crystal & space group & case & method & result \\
\hline
monoclinic Ba(N$_{3}$)Cl & P2$_{1}$/m, no. 11 & gap: HSE06, wavelength: 589, thickness: 500 & DFT (r2SCAN) & theoretical Kane parameter E$_{p}$ for the transition across the lowest direct bandgap 1.20 eV \\
KBaNbO4 & P4/nmm & - & DFT (r2SCAN) & ΔE$_{f}$ -2.87 eV atom⁻¹ \\